Computed values

formula	system	theory	remark	ΔE_mix vs. isostructural 2D InSiTe₃ and 2D InSiS₃ [meV per atom]
In₂Si₂Te₅S	two-dimensional structure	GGA-PBEsol	doubtful: the cell and its end members may not have kept one structure	10.62